DFT results

DFT-PBE predicts that ordered Mg0.5Zn0.5F2 in I41/amd, no. 141 has a cell length a of 5.037 Å, a c-axis lattice parameter of 10.07 Å, a crystal density of 4.306 g/cc and a mean nearest-neighbor separation of 2.172 Å.

DFT-PBEsol predicts that β-Si3N4 in P63/m (at 20 GPa) has a cell length a of 7.438 Å, a c-axis lattice parameter of 2.848 Å, a crystal density of 3.414 g/cc, a mean nearest-neighbor separation of 1.697 Å, a shortest N–X distance (X in the first shell) of 1.694 Å and a longest N bond length in the first coordination shell of 1.704 Å. In experiments on Si3N4 (β (hP14), P63/m) at ambient pressure, a = 7.608, c = 2.911 Å. In experiments on Si3N4 (β, P63/m) at ambient pressure, the density is 3170 kg/m³.